At the r2SCAN+rVV10 level, a T-phase (P42/nmc) ZrO2 (001) film with 6 layers of metal ions and vacuum on both sides (planes indexed in a 3.6 × 3.6 × 5.2 Å lattice, strained by +3% along both in-plane axes, bare surfaces, constrained to retain its symmetry) (remark: this method missed its lab check; keeps its phase only while its symmetry is held) shows a change from the bulk in the spacing between cation layers 1 and 2 (counted from the surface, mean of both faces) of 1.4 %, a change from the bulk in the spacing between cation layers 2 and 3 (counted from the surface, mean of both faces) of 1.0 % and a change from the bulk in the spacing between cation layers 3 and 4 (counted from the surface, mean of both faces) of 0.7 %. At the r2SCAN+rVV10 level, a free-standing (001) film of 6 cation layers cut from antipolar orthorhombic (Pbca) HfO2 (indexed on a 10.0 × 5.2 × 5.0 Å cell, at -3% biaxial strain, bare) (remark: this method missed its lab check) shows a change from the bulk in the spacing between cation layers 1 and 2 (counted from the surface, mean of both faces) of -1.1 %, a change from the bulk in the spacing between cation layers 2 and 3 (counted from the surface, mean of both faces) of 0.1 % and a change from the bulk in the spacing between cation layers 3 and 4 (counted from the surface, mean of both faces) of 0.0 %.